Computed values

| Formula | Symmetry | System | Theory | Remark | Result |
|---|---|---|---|---|---|
| gas-phase dissociative ionization e⁻ + P(vinyl)2 → P(vinyl) + C2H3⁺ + 2 e⁻ | - | - | B2GP-PLYP-D3(BJ)//ωB97X-D3(BJ) | not checked against measurements | thermochemical threshold E$_{th}$(0 K) 11.75 eV |
| SiFI* dissociation to SiI* and F* on NiSi(010) with mixed Ni/Si termination (indexed with b < a < c) | - | - | RPBE//rev-vdW-DF2 | a much lower path may exist | E$_{TS}$ − E$_{IS}$, with the adsorbed reactant as initial state 1.05 eV |
| an isolated pair of neutral B and Mn atoms | - | lowest electronic state found, classical scattering by the repulsive part of the potential, by centre-of-mass energy | scalar-relativistic r²SCAN | not checked against measurements | momentum-transfer cross section at 100 eV 1.76 Å²; momentum-transfer cross section at 300 eV 0.993 Å²; momentum-transfer cross section at 1000 eV 0.428 Å²; momentum-transfer cross section at 3000 eV 0.171 Å² |
| α-SnO | P4/nmm | interstitial Si, with the pure elements as reservoirs | r²SCAN+rVV10 with HSE06 band edges | an unsure finite-size correction; a lower state may be missing; not checked against measurements | formation energy for E$_F$ in the middle of the band gap 1.51 eV; favored charge state for the Fermi level at the gap center 1 e |
| cubic rhodium monosilicide | P2$_1$3, no. 198 | C interstitial defect (C$_{i}$) | RPBE | not checked against measurements | formation energy relative to the most stable C site in the extreme Rh-rich limit, where a native defect has zero formation energy 0.75 eV; formation energy relative to the most stable C site in the extreme Si-rich limit, where a native defect has zero formation energy 0.24 eV; formation energy above that of the most favorable C site, for chemical potentials at the middle of their allowed range 0.00 eV |
| bare molybdenum(110) | - | reaction [CH2O]* + Mo(cht)(CO)3 → [CH2O]Mo(cht)(CO)2* + CO (Mo(cht)(CO)3 = tricarbonyl(cycloheptatriene)molybdenum) at a full inhibitor layer of trimethoxy(propyl)silane (bound by Si(nPr)(OMe)3 → SiC5H13O2* + CH2O* + ½ H2; 2.0 per nm²), 1.54 nm² cell | rev-vdW-DF2//r²SCAN+rVV10 | not checked against measurements; a spectator ligand has slipped on or left its metal | ΔE$_r$ for forming the adsorbed products from the non-interacting reactants 1.48 eV; net reaction energy with reactants and products at infinite separation 2.67 eV |
| AlB2-type NbB2 | P6/mmm | averaged over orientations, single crystal with fully diffuse surfaces | PBEsol + a Boltzmann size-effect model | not checked against measurements; its bulk resistivity comes from a calculation that missed its lab check | thin-film resistivity at 295 K and 5 nm thickness 14.2 micro-ohm cm; thin-film resistivity at 295 K and 10 nm thickness 11.3 micro-ohm cm; thin-film resistivity at 295 K and 20 nm thickness 9.76 micro-ohm cm; thin-film resistivity at 295 K and 50 nm thickness 8.89 micro-ohm cm |
| monolayer α-In$_2$Se$_3$ | - | at +4% biaxial strain, relaxed from a polar start, fourfold metal below and sixfold above | PBEsol with spin-orbit coupling | not checked against measurements | valence band maximum at 0.41 of the way from Γ to M relative to the upper vacuum level -6.487 eV; vacuum-aligned CBM at the Gamma point (top-side vacuum reference) -5.870 eV |
| non-crystalline GeO$_2$ | - | reaction Ge-O + HF → Ge-F + H-O of one molecule with one Ge-O bond, at one 1.73 Å bond picked for a low transition state, with the attacked Ge bonded to 4 O, and the leaving O to 2 Ge at an angle of 130° to the bond, before the molecule comes | r²SCAN+rVV10 | a learned potential made the glass | net atomic charge on the attacked Ge (Bader) 2.52 e; Bader charge of the leaving oxygen -1.26 e |
| aluminum-doped HfO$_2$/SiO$_2$ on (001) silicon | - | Si dangling bond (backed by three Si) (charge -1; 0.3 Å into the Si from the Si/SiO2 interface at the channel's upper face; nearest its centre are Si at 0.0 Å, Si at 2.4 Å and Si at 2.4 Å) in a stack | PBEsol on HSE06 geometries | atoms' shifts narrowly missed their lab check; one small model of the interface | Si 2p ΔBE due to the defect (initial state, single atom, r = 3.7 Å from the defect centre) -0.38 eV; Si 2p ΔBE due to the defect (initial state, single atom, r = 3.8 Å from the defect centre) -0.37 eV; average initial-state Si 2p BE shift due to the defect for the 2 atoms in the lower-valued of 2 groups 3.9 Å from its center -0.33 eV; initial-state Si 2p BE shift due to the defect for the atom with the higher of 2 distinct values 3.9 Å from its center -0.14 eV; average initial-state Si 2p BE shift due to the defect for 2 atoms 4.0 Å from its center -0.34 eV; O 1s ΔBE due to the defect (initial state, single atom, r = 4.0 Å from the defect centre) -0.16 eV |
| SiH$_4$ adsorption on GaN(0001) with F coverage of three quarters relative to the top Ga atoms | - | coverage 0.95 per nm², intact | ωB97M-V//r²SCAN+rVV10 | not checked against measurements; the slab has an unscreened polarization field; at best metastable, as a reacted form is lower in r2SCAN+rVV10; a bond of the surface opens | ΔE$_{ads}$ (negative means binding) -0.74 eV |
| Sn dopant on the Al sublattice at the (11$\bar{2}$0)-plane 180° domain wall in wurtzite AlN | - | the armchair inversion boundary, charge +1, one defect per 107 Å² of wall | PBEsol on r²SCAN+rVV10 geometries | not checked against measurements; uncorrected for its images' field, which can attract the wall | defect–domain-wall binding energy (positive = attractive) -0.003 eV; absolute energy difference between the two domains 0.000 eV |
| methyl-terminated amorphous SiO$_2$ with residual OH (2.8 Si-CH$_3$ and 1.4 OH per nm²), a model of SiOCH | - | reaction OH* + PhCOOH → C7H5O2* + H2O (PhCOOH = benzoic acid), 1.45 nm² cell | rev-vdW-DF2//r²SCAN+rVV10 | r2SCAN+rVV10 missed its lab check on barriers; one patch of a glass that a learned potential made; the slab may have a lower form | activation energy from the adsorbed state 1.03 eV; apparent barrier (transition state vs. separated reactants) 0.22 eV |
| gas-phase dissociation Ir(C5Me5)(C2H4)⁺ → Ir(C2H4) + C5Me5⁺ | - | - | ωB97M-V//ωB97X-D3(BJ) | not checked against measurements | reaction energy for dissociation at 0 K 4.72 eV |
| monoclinic gallium sesquioxide | - | substitutional Si impurity at the Ga site (Si$_{Ga}$), tetrahedral Ga site, charge +1, no free-carrier scattering, 1e20 defects/cm³ | PBEsol (partly with r²SCAN force constants) + T-matrix and Boltzmann transport | the same calculation in r2SCAN missed its lab check on dopants that give free carriers; the defect's scattering is probably a little low; the longest shear waves are probably too slow | average phonon-defect scattering rate at 1 THz 0.17 ns⁻¹ |
| amorphous multicomponent oxide with In, Ga and Zn cations in a mole ratio of 3:1:1 | - | O atom (bonded to 4 In; 2.73 Å from the defect) at an O vacancy holding two H (charge 0; as two H on metals; the missing O was bonded to 1 In and 3 Zn; nearest metals Zn at 1.9 Å, Zn at 2.1 Å, In at 2.1 Å, Zn at 2.8 Å and Zn at 3.3 Å) | HSE06 on r²SCAN geometries | such values missed their lab check; a learned potential made the glass; the sign means little, as η is near 1 | ¹⁷O C_Q -3.11 MHz |
| Ge(110), with one H on each top Ge atom | - | etch step (*Ge)(*GeH)2GeF + HF(g) + H2O(g) → (*Ge)(*GeH)GeF2 + *GeH2 + H2O(g) (HF breaking the Ge-Ge chain bond, with H2O as the proton's relay), 1.36 nm² cell | HSE06-D3(BJ)//r²SCAN+rVV10 | its k-points omit Γ, so the gap may be too wide | computed band gap of the thin slab before the reaction step, including surface states 2.48 eV; E$_{HOMO}$ − E$_{vac}$ of the slab before reaction -5.36 eV; LUMO level of the slab before the etch step (E$_{vac}$ = 0) -2.88 eV; computed E$_g$ of the thin slab at the TS, surface states included 2.17 eV; computed thin-slab band gap including surface states after the reaction step and removal of any gaseous product 2.41 eV; slab HOMO energy vs. vacuum after reaction, with any gas-phase product removed -5.45 eV |
| gaseous Nb(vinyl)F4 | - | name: tetrafluoro(vinyl)niobium | ωB97M-V without VV10//ωB97X-D3(BJ) | not checked against measurements | α$_{iso}$ (static, electronic) 10.1 Å³ |
| gaseous MoEt4 | - | - | ωB97M-V//PBE0-D3(BJ) | - | ground-state spin multiplicity 3 |
| missing O atom with S added, near the boundary of amorphous Al$_2$O$_3$ on amorphous InGaZnO$_4$ | - | 0.4 Å into the amorphous Al2O3 from interface 2 | hybrid DFT (HSE06) | one site in one model; includes a wider rearrangement of the stack; an unsure charge correction; a lower structure may be missing; its depth differs with its charge; not checked against measurements | E$_b$(S) at E$_F$ = E$_V$ of a-InGaZnO$_4$ (vs. free S atom, E$_b$ > 0 means bound) 5.17 eV |
| a-In-Zn-O (cation ratio In:Zn = 1:3) | - | In atom (bonded to 5 O at 2.09 to 2.15 Å), defect-free, quenched sample 4 | HSE06 on r²SCAN geometries | such values missed their lab check, which had only other elements; a learned potential made the glass | ¹¹⁵In NQCC (C_Q) 138 MHz |
| monoclinic zirconium(IV) oxide | P2$_1$/c, no. 14 | substitutional F impurity at the O site (F$_{O}$), charge 0, spin 1/2, on the O site with 3 Zr at a mean 2.09 Å, about C1 symmetry, nucleus: Zr with 7 O at 2.08 to 2.27 Å, 3.25 Å from the atom with the most spin | DD-PBE0 on HSE06 geometries | hardly checked against measurements for such a metal; much of the isotropic part may be the PAW potential's error; the isotropic part is numerically unsure by about 3 MHz; the orbital term is left out, and may be large; the isotropic part lacks core polarization | ⁹¹Zr Fermi contact term A$_{iso}$ 31.2 MHz |
| addition channel of the gas-phase WOCl$_4$ + SiH$_2$Cl$_2$ reaction leading to W(SiH$_2$ClO)Cl$_5$ | - | - | ωB97M-V//ωB97X-D3(BJ) | not checked against measurements | H(TS) − H(separated reactants) at 298 K on the singlet (S = 0) surface 92.2 kJ mol⁻¹ |
| InGaZnO$_4$ in a low-density amorphous state at 5.53 g/cm³ | - | In atom (neighbours O at 2.04, 2.15, 2.22 and 2.35 Å; H at 1.72 Å; nearest metal Ga at 3.29 Å; 1.72 Å from the defect) at interstitial H (charge -1; as H on metal; nearest metals In at 1.7 Å, Zn at 2.7 Å, In at 2.7 Å, Zn at 3.9 Å and Ga at 3.9 Å) | HSE06 ΔSCF on r²SCAN geometries | not checked against measurements; a learned potential made the glass; usually not the lowest form at this charge; includes a lasting rearrangement of the glass; without the cell's charged background, about 0.2 eV higher per unit of positive charge | In 3d XPS binding energy shift vs. the mean over In atoms in the defect-free film -0.01 eV |